Simulation summary

Q: What does r2SCAN give for O at a vacancy of Au near Au on Al's site in cubic Al2 Au1 (Fm-3m, No. 225) (remark: not checked against measurements)?
A: The formation energy relative to that of interstitial O next to a vacancy of Al is -1.08 eV.